Simulation summary

Crystal, Space group, System, Theory, Remark, Result
4H-SiC, P63mc, "As on Si's site next to Cl on C's site, 4H polytype, charge +2, on the Si site with 4 C at 1.89 to 1.90 Å and the C site with 4 Si at 1.89 Å, atom: Cl with 3 Si at 2.23 to 2.28 Å and 1 As at 2.76 Å, part of the defect", r²SCAN ΔSCF, "such values missed their lab check, which had only other elements", Cl 2p core-level binding energy shift relative to substitutional Cl on the C site in charge state +3 -0.89 eV; initial-state contribution to the Cl 2p core-level shift relative to substitutional Cl on the C site in charge state +3 -0.98 eV; final-state contribution to the Cl 2p core-level shift relative to Cl on the C site in charge state +3 0.09 eV
Ga₂O₃ in the amorphous phase, -, "O atom (neighbours Ga at 1.81 Å (which has 4 O), Ga at 1.89 Å (5 O), Ga at 2.19 Å (5 O)), quenched sample no. 6, free of defects, convolved with a 1 eV broadening function, energies calibrated on the observed peak of ZnO", r²SCAN with a full core hole, not checked against measurements; a learned potential made the glass, "O K-edge absorption cross section at the 1st of 3 peaks 0.96 Mb; O K-edge absorption cross section at the 2nd of 3 peaks 0.71 Mb; σ_peak (O K-edge XAS, peak 3 of 3) 0.80 Mb"
bare Al(111), -, "band of the skeletal bend at N bonded to Al and two C (mixed with the motion of the slab's own bonds; Al-N stretch of N bonded to Al and two C; one mode per cell) at the reacting site after the step Hf(NMe2)4 → Hf(NMe2)3* + NMe2*, 1.1 nm² cell", rev-vdW-DF2, not checked against measurements; the product may have lower forms, IR intensity per cell from the dynamic dipole normal to the surface 0.7 km/mol
one carbon atom introduced into the amorphous Ta₇₅Si₂₅ structure, -, "not ZPE-corrected, mean across cells", RPBE on rescaled r²SCAN geometries, not checked against measurements; for H in metallic glasses such barriers are mostly above the measured ones; a learned potential made the glass, "solution energy plus diffusion barrier per atom, from diamond 0.80 eV"